First-principles data

LDA predicts that Sn$_{3}$Ge$_{3}$Si$_{6}$N$_{16}$ [P1] has a conduction-band effective mass of 0.36 m_e.
PBEsol gives MgNa$_{2}$Se$_{2}$ [Ibam] (-1.2% [001] uniaxial strain) a conduction-band effective mass of 0.21 m_e.
RPBE gives MgZnO2 [R-3m] (+2% biaxial strain in the (0001) plane, other dimensions held) a conduction-band effective mass of 0.24 m_e.
r2SCAN predicts that WZrO$_{5}$ [I4mm] has a conduction-band effective mass of 0.47 m_e.
PBEsol gives SnSi$_{2}$C$_{3}$ [P3m1] a conduction-band effective mass of 0.31 m_e.
r2SCAN predicts that GaInCdSe$_{4}$ [I$\bar{4}$] ((110) in-plane biaxial strain of -4.5%) has a conduction-band effective mass of 0.15 m_e.
r2SCAN predicts that Hg$_{2}$BrI [I4mm] ((110) in-plane biaxial strain of +2%) has a conduction-band effective mass of 0.34 m_e.
r2SCAN gives a 2D form of Sb$_{2}$Se$_{3}$ a conduction-band effective mass of 0.14 m_e.